splitting of surface-bound Mo(NH3)(CO) into surface-bound Mo(NH2)(CO) and one hydrogen adatom on the (001) face of beta-Mo2N terminated by molybdenum and nitrogen by RPBE//rev-vdW-DF2 (remark: this method puts whole depositions too far uphill) => reaction energy at infinite separation of the adsorbed species -0.45 eV
clean a-HfO2 surface, reaction MoCl5 → MoCl4* + Cl* at a full inhibitor layer of butanethiol (bound by BuSH → C4H9S* + H*; 0.8 per nm²), 1.19 nm² supercell by r2SCAN+rVV10 (remark: not checked against measurements; one patch of a glass that a learned potential made) => reaction energy with the products still adsorbed, referenced to the separated reactants -3.10 eV
reaction Pt(MeCp)* → Pt* + (MeCp)* on Pt(111) by r2SCAN+rVV10//rev-vdW-DF2 (remark: this method puts whole depositions too far uphill) => reaction energy at infinite separation of the adsorbed species -0.06 eV
reaction Rh(Me-amd)* → Rh(CH3NC(CH2)NCH3)* + H* on Si-terminated MnP-type RhSi(011) (axes b < a < c), Me-amd: N,N'-dimethylacetamidinate by r2SCAN+rVV10//rev-vdW-DF2 (remark: this method puts whole depositions too far uphill) => reaction energy at infinite separation of the adsorbed species 0.15 eV
reaction RuF2* + H* → RuF* + HF* on Al-terminated RuAl(100) by optB88-vdW//rev-vdW-DF2 (remark: this method puts whole depositions too far uphill) => reaction energy at infinite separation of the adsorbed species 1.69 eV
dried amorphous SiO2, with strained, exposed Si and 1.4 free OH per nm², reaction O-H* + GeH4 → O-GeH3* + H2, 1.45 nm² cell by optB88-vdW//r2SCAN+rVV10 (remark: not checked against measurements; one patch of a glass that a learned potential made; the slab has a lower form) => reaction energy with the products still adsorbed, referenced to the separated reactants -0.48 eV, reaction energy from the separated reactants to the separated products -0.43 eV, product desorption energy 0.05 eV
amorphous Si3N4 with 4.3 F and 4.3 NH per nm², etch step (*N)3SiF + COF2(g) → (*N)2SiF2 + *N(COF) (COF2 breaking the Si-N back bond), at the Si that starts bonded to F at 1.58, N at 1.73, N at 1.77 and N at 1.80 Å, whose 1.77 Å bond breaks, 1.16 nm² cell by r2SCAN+rVV10 (remark: not checked against measurements; its edge-sharing tetrahedra may be unusually reactive; one patch of a glass that a learned potential made; one site of one small amorphous model; the surface is metastable, as it has a lower form) => relative energy of the product (separated reactants = 0) -1.40 eV
clean ruthenium (0001) surface, reaction MoCl5 → MoCl4* + Cl* at a full inhibitor layer of ethanol (bound by EtOH → C2H5O* + ½ H2; 5.7 per nm²), less one molecule per cell,, 1.57 nm² supercell by optB88-vdW//r2SCAN+rVV10 (remark: not checked against measurements; the inhibitors move aside, over an unknown barrier) => reaction energy with the products still adsorbed, referenced to the separated reactants -3.72 eV